| Formula | Space group | Functional | Cell volume per atom [A^3/atom] |
|---|---|---|---|
| monoclinic Be2 Hg1 S4 Zn1 | Pm, #6 | PBEsol+D3 | 17.3 |
| tetragonal As1 O8 V1 Y2 | I-4m2, #119 | DFT (r2SCAN) | 13.3 |
| Ta2NiGe | P21/m | r2SCAN+rVV10 | 15.2 |
| cubic Cd1 S4 Sc2 | Fd-3m, #227 | DFT (PBEsol) | 21.7 |
| orthorhombic B3 Ga1 Mo3 | Imm2, #44 | DFT (PBEsol) | 11.2 |
| Ti5Mo3 | P4/mmm | EAM (force field) | 16.7 |
| trigonal Hf1 Mo1 V8 W2 | P3m1, #156 | PET-OMat-S (machine-learned potential) | 14.8 |
| WPt5 | Cmmm | EAM (force field) | 15.5 |
| rhombohedral P1 Se1 Y1 Zr1 | R3m, #160 | PET-OMat-S (machine-learned potential) | 21.5 |
| hexagonal Y1 Zn6 Zr1 | P-6m2, #187 | PET-OMat-S (machine-learned potential) | 17.5 |
| tetragonal Ca1 S4 Sr3 | P4/mmm, #123 | MACE-MPA-0 (machine-learned potential) | 26.8 |
| rhombohedral Co2 Ir1 Pt1 | R-3m, #166 | PET-OMat-S (machine-learned potential) | 13.3 |